First-principles data

At the r²SCAN level, a Ga atom (bonded to 4 O; to 5 O without the defect; 3.90 Å from the defect) at an O vacancy (charge 0; the missing O was bonded to 2 Ga and 1 Zn; nearest metals Ga at 1.5 Å, Ga at 1.7 Å, Ga at 3.5 Å, Ga at 3.6 Å and Zn at 3.6 Å) in amorphous Ga-Zn-O with Ga:Zn = 1:1 (remark: such values missed their lab check; a learned potential made the glass; includes a lasting rearrangement of the glass) shows a C_Q(⁷¹Ga) of -19.9 MHz and an asymmetry parameter η of the electric field gradient tensor of 0.83.
According to LAK on r²SCAN geometries, a Ga atom (bonded to 4 O; 3.08 Å from the defect) at interstitial H (charge -1; as H on metal; nearest metals Ga at 1.6 Å, Ga at 2.0 Å, Ga at 3.1 Å, Ga at 3.6 Å and Ga at 3.6 Å) in Ga₂O₃ in the amorphous state (remark: such values missed their lab check; a learned potential made the glass; usually not the lowest form at this charge) has a C_Q(⁷¹Ga) of -20.7 MHz.
According to r²SCAN, a Ga atom (bonded to 4 O; 3.54 Å from the defect) at an O vacancy with one H 3.4 Å away (charge +1; as H on metal; the missing O was bonded to 2 Ga and 1 Zn; the metals nearest to the vacant site are Ga at 1.7 Å, Ga at 2.0 Å, Zn at 2.1 Å, Ga at 3.3 Å and Zn at 3.4 Å) in amorphous Ga-Zn oxide (Ga:Zn = 2:1) (remark: such values missed their lab check; a learned potential made the glass) has a C_Q(⁷¹Ga) of -20.9 MHz and an asymmetry parameter η of the electric field gradient tensor of 0.68.
At the r²SCAN level, a Ga atom (bonded to 4 O; 2.95 Å from the defect) at an O vacancy (charge +2; the missing O was bonded to 2 In, 1 Ga and 1 Zn; nearest metals In at 2.3 Å, Zn at 2.3 Å, In at 2.9 Å, Ga at 2.9 Å and Ga at 3.4 Å) in amorphous mixed oxide of indium, gallium and zinc in the atomic proportions 2:3:1 (remark: such values missed their lab check; a learned potential made the glass) shows a C_Q(⁷¹Ga) of -23.0 MHz and an asymmetry parameter η of the electric field gradient tensor of 0.10.
At the HSE06 on r²SCAN geometries level, a Ga atom (bonded to 4 O; 3.76 Å from the defect) at an O vacancy holding one H (charge -1; as H on metal; the missing O was bonded to 3 In; nearest metals In at 1.4 Å, In at 2.2 Å, In at 2.6 Å, In at 3.6 Å and Ga at 3.8 Å) in amorphous In-Ga-Zn oxide (In:Ga:Zn = 4:1:1) (remark: such values missed their lab check; a learned potential made the glass; metals trap two of the electrons, and in HSE06 such forms are almost never as stable as charge +1; includes a lasting rearrangement of the glass) shows a C_Q(⁷¹Ga) of -10.5 MHz.
At the LAK on r²SCAN geometries level, a Ga atom (with a share of the trapped electrons; neighbours O at 1.88, 1.89 and 1.93 Å; nearest metal Zn at 2.51 Å; 1.76 Å from the defect) at an O vacancy (charge 0; the missing O was bonded to 2 In and 1 Ga; nearest metals Zn at 1.5 Å, Ga at 1.8 Å, In at 2.2 Å, In at 2.4 Å and In at 3.7 Å) in amorphous mixed oxide of indium, gallium and zinc in the atomic proportions 1:2:1 (remark: such values missed their lab check; a learned potential made the glass) shows a C_Q(⁷¹Ga) of 16.5 MHz and an asymmetry parameter η of the electric field gradient tensor of 0.72.
According to r²SCAN, a Ga atom (bonded to 4 O at 1.83 to 1.86 Å) in amorphous mixed oxide of indium, gallium and zinc in the atomic proportions 1:3:2 (pristine structure from quench run 8) (remark: such values missed their lab check; a learned potential made the glass) has a C_Q(⁷¹Ga) of 10.6 MHz and an asymmetry parameter η of the electric field gradient tensor of 0.77.
At the HSE06 on r²SCAN geometries level, a Ga atom (bonded to 4 O at 1.79 to 1.89 Å) in amorphous In-Ga-O with In:Ga = 1:1 (pristine structure from quench run 8) (remark: such values missed their lab check; a learned potential made the glass) shows a C_Q(⁷¹Ga) of -18.6 MHz.
According to r²SCAN, a Ga atom (bonded to 5 O at 1.87 to 2.10 Å) in amorphous In-Ga oxide (In:Ga = 1:5) (defect-free, quenched sample 7) (remark: such values missed their lab check; a learned potential made the glass) has a C_Q(⁷¹Ga) of 20.9 MHz and an asymmetry parameter η of the electric field gradient tensor of 0.19.
At the HSE06 on r²SCAN geometries level, a Ga atom (bonded to 4 O at 1.81 to 1.86 Å) in amorphous In-Ga-Zn oxide (In:Ga:Zn = 1:4:1) (defect-free, quenched sample 4) (remark: such values missed their lab check; a learned potential made the glass) shows a C_Q(⁷¹Ga) of -15.6 MHz.
At the r²SCAN level, a Ga atom (bonded to 4 O; 3.80 Å from the defect) at interstitial H (charge -1; as a hydroxyl; nearest metals In at 2.4 Å, In at 2.5 Å, In at 2.5 Å, In at 2.9 Å and Ga at 3.2 Å) in amorphous In-Ga-O with In:Ga = 2:1 (remark: such values missed their lab check; a learned potential made the glass; it may ionize in a larger cell; metals trap two of the electrons, and in HSE06 such forms are almost never as stable as charge +1; includes a lasting rearrangement of the glass) shows a C_Q(⁷¹Ga) of 4.2 MHz and an asymmetry parameter η of the electric field gradient tensor of 0.81.
At the r²SCAN level, a Ga atom (bonded to 4 O; to 5 O without the defect; 2.15 Å from the defect) at an O vacancy with one H 2.3 Å away (charge -1; as H on metal; the missing O was bonded to 3 In and 1 Ga; the metals nearest to the vacant site are In at 1.9 Å, In at 1.9 Å, Ga at 2.1 Å, In at 2.6 Å and Ga at 3.6 Å) in amorphous InGaZnO4 (remark: such values missed their lab check; a learned potential made the glass; it may ionize in a larger cell; metals trap two of the electrons, and in HSE06 such forms are almost never as stable as charge +1) shows a C_Q(⁷¹Ga) of 20.6 MHz and an asymmetry parameter η of the electric field gradient tensor of 0.68.
According to LAK on r²SCAN geometries, a Ga atom (bonded to 4 O; 3.84 Å from the defect) at an O vacancy with one H 2.9 Å away (charge -1; as H on metal; the missing O was bonded to 1 In, 1 Ga and 2 Zn; the metals nearest to the vacant site are Ga at 1.7 Å, In at 1.9 Å, Zn at 2.2 Å, Zn at 2.3 Å and In at 3.6 Å) in amorphous In-Ga-Zn oxide (In:Ga:Zn = 3:2:1) (remark: such values missed their lab check; a learned potential made the glass; it may ionize in a larger cell; metals trap two of the electrons, and in HSE06 such forms are almost never as stable as charge +1) has a C_Q(⁷¹Ga) of 13.3 MHz.
At the r²SCAN level, a Ga atom (bonded to 4 O at 1.81 to 1.89 Å) (the higher in coupling of 2 such) in amorphous In-Ga-Zn oxide (In:Ga:Zn = 5:1:3) (defect-free, quenched sample 5) (remark: such values missed their lab check; a learned potential made the glass) shows a C_Q(⁷¹Ga) of -9.8 MHz and an asymmetry parameter η of the electric field gradient tensor of 0.26.
At the r²SCAN level, a Ga atom (bonded to 4 O; 3.21 Å from the defect) at an O vacancy (charge 0; the missing O was bonded to 1 Ga and 2 Zn; nearest metals Ga at 1.5 Å, Zn at 1.5 Å, Zn at 2.1 Å, Ga at 3.2 Å and Zn at 3.4 Å) in amorphous Ga-Zn-O with Ga:Zn = 1:2 (remark: such values missed their lab check; a learned potential made the glass; the sign means little, as η is near 1) shows a C_Q(⁷¹Ga) of 18.9 MHz and an asymmetry parameter η of the electric field gradient tensor of 0.96.
At the r²SCAN level, a Ga atom (neighbours O at 1.82, 1.86 and 1.87 Å; H at 1.55 Å; nearest metal Ga at 3.03 Å; 1.55 Å from the defect) at an O vacancy holding two H (charge 0; as two H on metals; the missing O was bonded to 2 In and 2 Ga; nearest metals Ga at 1.8 Å, In at 2.3 Å, Ga at 2.5 Å, In at 2.6 Å and Ga at 3.5 Å) in amorphous In-Ga-O with In:Ga = 3:1 (remark: such values missed their lab check; a learned potential made the glass; the sign means little, as η is near 1) shows a C_Q(⁷¹Ga) of 20.0 MHz and an asymmetry parameter η of the electric field gradient tensor of 0.93.